First-principles data

AuPdTa6 (space group Pm-3) / r²SCAN / mean atoms-in-molecules (AIM) basin volume for Ta: 16.3 Å^3 / mean atoms-in-molecules (AIM) basin volume for Pd: 19.9 Å^3 / mean atoms-in-molecules (AIM) basin volume for Au: 22.1 Å^3
Al2Sr (space group Imma) / r²SCAN / density of states at the Fermi level: 0.17 per eV per atom
MgZn6V12O24 (space group P1) / r²SCAN+U shifted to the HSE06 gap / long-wavelength refractive index: 2.31 / high-frequency dielectric constant: 5.33 / index of refraction at 589 nm: 1.93 / long-wavelength refractive-index anisotropy: 0.206 / Δn(589 nm): 1.771 / direct absorption onset at α = 1 μm⁻¹: 1.70 eV
BaRh2Al9 (space group P6/mmm) / r²SCAN / ρλ product along the least favorable axis: 45.0 ×10⁻¹⁶ Ω m²